DFT results

r2SCAN run on Cl solute at the Σ9(114)[1-10] STGB in fcc Rh, substituting on the most open Rh site, one solute atom per 1.23 nm² (remark: this method missed its lab check) finished: solute binding energy relative to a substitutional site in bulk Rh, negative if bound = -0.97 eV